Calculated properties

AlSc<sub>2</sub>InO<sub>6</sub> (space group R3) was studied in PBEsol, where its cell volume per atom equals 11 A^3/atom.
Sc2InGaAl2N6 (space group P4mm) (1 + 1 superlattice) was studied in PBEsol, where its cell volume per atom equals 10 A^3/atom.